Simulation summary

We ran r2SCAN+rVV10 on PtCr$_2$WC [P4/mmm, no. 123] (+1% equibiaxial strain in (001), other strain components zero) and found that its near-Fermi-level density of states (DOS, window half-width ≈ 0.4 eV) is 0.683 states/eV per atom, its maximum atom-resolved spin moment is 1.930 μ_B, its strain energy E$_s$ is 4.324 meV atom⁻¹ and its half-trace of the in-plane stress tensor (compression negative) is 5.257 GPa.

When Pt$_4$S$_5$Te$_3$ [Pm, no. 6] (shear strain of +4.5% between the [100] and [010] directions) is calculated with LDA, the near-Fermi-level density of states (DOS, window half-width ≈ 0.4 eV) is 0.298 states/eV per atom.

We ran MVS on Sb$_5$AlN$_3$As$_3$ [P3m1, no. 156] and found that its near-Fermi-level density of states (DOS, window half-width ≈ 0.4 eV) is 0.347 states/eV per atom.

When B5Al3PSb7 [Pmm2] (-1.6% uniaxial strain along [100]) is calculated with PBEsol, the near-Fermi-level density of states (DOS, window half-width ≈ 0.4 eV) is 0.120 states/eV per atom, the strain energy E$_s$ is 1.499 meV atom⁻¹ and the uniaxial stress (tension positive) is -1.613 GPa.